We ran r2SCAN+rVV10 shifted to the HSE06 gap on C9H9CrNO7 in Cc, monoclinic and found that its index of refraction at 8° to the a-axis for a wavelength of 589 nm is 1.78, its RI at 589 nm (along b) is 1.90 and its index of refraction at 589 nm almost perpendicular to the ab-plane is 1.93.
We ran r2SCAN+rVV10 shifted to the HSE06 gap on CdLaCsBr6 in P-31c, trigonal and found that its refractive index perpendicular to the c axis at 589 nm is 1.80 and its refractive index at 589 nm for light polarized along c is 1.78.
We ran r2SCAN+rVV10 shifted to the HSE06 gap on C14H15NO6 in P-1, triclinic and found that its refractive index at 589 nm in a direction 24° from the b axis is 1.58, its refractive index n at 589 nm for polarisation normal to (100) is 1.81 and its refractive index (589 nm, 13° from c) is 1.96.
We ran r2SCAN+U shifted to the HSE06 gap on ZrUBa2O6 in C2/m, monoclinic and found that its index of refraction at 59° to the a-axis for a wavelength of 589 nm is 2.14, its refractive index (589 nm, 24° from c) is 2.16 and its RI at 589 nm (along b) is 2.19.
When LiB13C2 in Imma is calculated with r2SCAN shifted to the HSE06 gap, the RI at 589 nm (along a) is 2.61, the RI at 589 nm (along b) is 2.79 and the refractive index at 589 nm for light polarized along c is 2.65.
When Cs4KH3F2 in Immm is calculated with r2SCAN+rVV10 shifted to the HSE06 gap, the RI at 589 nm (along a) is 1.68, the RI at 589 nm (along b) is 1.68 and the refractive index at 589 nm for light polarized along c is 1.69.
When AgBaAs in P63/mmc, hexagonal is calculated with r2SCAN+rVV10 shifted to the HSE06 gap, the refractive index perpendicular to the c axis at 589 nm is 4.56 and the refractive index at 589 nm for light polarized along c is 3.62.
When C8H16Cl2N2OPtS in P-1, triclinic is calculated with r2SCAN+rVV10 shifted to the HSE06 gap, the index of refraction at 23° to the a-axis for a wavelength of 589 nm is 1.66, the refractive index at 589 nm in a direction 49° from the b axis is 1.82 and the refractive index (589 nm, 42° from c) is 1.88.
We ran r2SCAN+rVV10 shifted to the HSE06 gap on YZnInTe3 in P21/m and found that its refractive index (589 nm, 27° from c) is 3.58, its RI at 589 nm (along b) is 3.65 and its index of refraction at 43° to the a-axis for a wavelength of 589 nm is 3.66.
We ran r2SCAN+rVV10 shifted to the HSE06 gap on SnInCsI4 in I4mm, tetragonal and found that its refractive index perpendicular to the c axis at 589 nm is 2.70 and its refractive index at 589 nm for light polarized along c is 2.60.
We ran r2SCAN shifted to the HSE06 gap + spin-orbit coupling on SrPb2Br6 in C2/m and found that its index of refraction at 45° to the a-axis for a wavelength of 589 nm is 2.17, its refractive index (589 nm, 42° from c) is 2.22 and its RI at 589 nm (along b) is 2.23.
When C21H14O2S in P21, monoclinic is calculated with r2SCAN+rVV10 shifted to the HSE06 gap, the refractive index (589 nm, 19° from c) is 1.72, the RI at 589 nm (along b) is 1.74 and the index of refraction at 11° to the a-axis for a wavelength of 589 nm is 1.92.
We ran r2SCAN shifted to the HSE06 gap on HfBa2O4 in Pbam, orthorhombic and found that its RI at 589 nm (along a) is 2.00, its RI at 589 nm (along b) is 1.99 and its refractive index at 589 nm for light polarized along c is 2.04.
We ran r2SCAN shifted to the HSE06 gap + spin-orbit coupling on BiGaZrO5 in C2/c and found that its refractive index (589 nm, 17° from c) is 2.27, its RI at 589 nm (along b) is 2.38 and its index of refraction at 40° to the a-axis for a wavelength of 589 nm is 2.40.
When C10H8FNO2S in P-1, triclinic is calculated with r2SCAN+rVV10 shifted to the HSE06 gap, the index of refraction at 25° to the a-axis for a wavelength of 589 nm is 1.59, the refractive index at 589 nm in a direction 26° from the b axis is 1.82 and the refractive index (589 nm, 47° from c) is 1.90.
We ran r2SCAN+rVV10 shifted to the HSE06 gap on K6OBr2Cl2 in C2/m and found that its RI at 589 nm (along b) is 1.57, its 589 nm index of refraction with vibration direction approximately normal to (100) is 1.58 and its refractive index (589 nm, 7° from c) is 1.59.